Simulation summary

With TASK, we obtain for ZnTe (space group F-43m) (at 4 GPa) a computed minimum vertical band gap of 2.957 eV. Experimentally, ZnTe (F-43m) at ambient pressure has a band gap of 2.26 eV (298 K).